{"formula": "CsAgHfTe3", "sg": "P21/m", "case": "Ag vacancy, in the growth that favours it most", "xc": "r2SCAN+rVV10 with HSE06 band edges", "formation energy with Fermi level at valence band top (charge 0) [eV]": 0.52, "formation energy with Fermi level at valence band top (charge -1) [eV]": 0.55}